Computed values

Within r²SCAN, trigonal TiVGaN [#164] is found to have an unscreened plasma energy of the conduction electrons of 3.47 eV, a lowest bare plasma energy over all polarisations of 1.90 eV, a lowest plasmon energy of 16.17 eV, an α_s (opaque sample) of 45 %, a fraction of daylight transmitted by a 10-nm-thick film of 21 % and a spectral width of the hyperbolic regime of 0.00 eV.
Within r²SCAN, monoclinic Ho2Mo2C3 [#12] is found to have an unscreened plasma energy of the conduction electrons of 2.62 eV, a lowest bare plasma energy over all polarisations of 2.06 eV, a lowest plasmon energy of 17.54 eV, an α_s (opaque sample) of 52 %, a fraction of daylight transmitted by a 10-nm-thick film of 32 % and a spectral width of the hyperbolic regime of 0.00 eV.
monoclinic Ba2Cd3In [#8] was studied in r²SCAN, where its unscreened plasma energy of the conduction electrons equals 2.75 eV, its lowest bare plasma energy over all polarisations equals 2.25 eV, its lowest plasmon energy equals 8.35 eV, its −ε_1/ε_2 at 633 nm equals 0.33, its α_s (opaque sample) equals 42 % and its fraction of daylight transmitted by a 10-nm-thick film equals 34 %.
rhombohedral Hf3MoAl8 [#160] was studied in r²SCAN, where its unscreened plasma energy of the conduction electrons equals 3.13 eV, its lowest bare plasma energy over all polarisations equals 3.06 eV, its lowest plasmon energy equals 17.25 eV, its α_s (opaque sample) equals 43 %, its fraction of daylight transmitted by a 10-nm-thick film equals 18 % and its spectral width of the hyperbolic regime equals 0.00 eV.
Within r²SCAN, monoclinic ScPd4Cu [#12] is found to have an unscreened plasma energy of the conduction electrons of 4.38 eV, a lowest bare plasma energy over all polarisations of 3.47 eV, a lowest plasmon energy of 8.59 eV, an α_s (opaque sample) of 41 %, a fraction of daylight transmitted by a 10-nm-thick film of 20 % and a spectral width of the hyperbolic regime of 0.00 eV.
rhombohedral CaLa2Rh9 [#166] was studied in r²SCAN, where its unscreened plasma energy of the conduction electrons equals 3.56 eV, its lowest bare plasma energy over all polarisations equals 2.76 eV, its lowest plasmon energy equals 10.24 eV, its −ε_1/ε_2 at 633 nm equals 0.30, its α_s (opaque sample) equals 35 % and its fraction of daylight transmitted by a 10-nm-thick film equals 18 %.
hexagonal SmCdGa [#189] was studied in r²SCAN, where its unscreened plasma energy of the conduction electrons equals 1.53 eV, its lowest bare plasma energy over all polarisations equals 1.09 eV, its lowest plasmon energy equals 12.24 eV, its α_s (opaque sample) equals 43 %, its fraction of daylight transmitted by a 10-nm-thick film equals 16 % and its spectral width of the hyperbolic regime equals 0.00 eV.
tetragonal LaRhAl6 [#123] was studied in r²SCAN, where its unscreened plasma energy of the conduction electrons equals 4.53 eV, its lowest bare plasma energy over all polarisations equals 3.86 eV, its lowest plasmon energy equals 14.73 eV, its −ε_1/ε_2 at 633 nm equals 0.10, its α_s (opaque sample) equals 39 % and its fraction of daylight transmitted by a 10-nm-thick film equals 22 %.
B2 rhodium aluminide was studied in r²SCAN, where its unscreened plasma energy of the conduction electrons equals 4.98 eV, its lowest plasmon energy equals 19.94 eV, its α_s (opaque sample) equals 48 %, its fraction of daylight transmitted by a 10-nm-thick film equals 33 % and its average interband ε₂ between 800 and 2500 nm equals 19.
tetragonal BaAuIn2Ga [#107] was studied in r²SCAN, where its unscreened plasma energy of the conduction electrons equals 5.30 eV, its lowest bare plasma energy over all polarisations equals 4.87 eV, its lowest plasmon energy equals 11.07 eV, its −ε_1/ε_2 at 633 nm equals 0.33, its α_s (opaque sample) equals 39 % and its fraction of daylight transmitted by a 10-nm-thick film equals 26 %.
tetragonal CuAu4 [#139] was studied in r²SCAN, where its unscreened plasma energy of the conduction electrons equals 8.72 eV, its lowest bare plasma energy over all polarisations equals 8.37 eV, its −ε_1/ε_2 at 633 nm equals 1.9, its α_s (opaque sample) equals 21 %, its fraction of daylight transmitted by a 10-nm-thick film equals 49 % and its average interband ε₂ between 800 and 2500 nm equals 4.6.
Within r²SCAN, tetragonal CaRh2Ga2 [#139] is found to have an unscreened plasma energy of the conduction electrons of 3.09 eV, a lowest bare plasma energy over all polarisations of 2.61 eV, a lowest plasmon energy of 13.58 eV, a −ε_1/ε_2 at 633 nm of 0.15, an α_s (opaque sample) of 40 % and a fraction of daylight transmitted by a 10-nm-thick film of 27 %.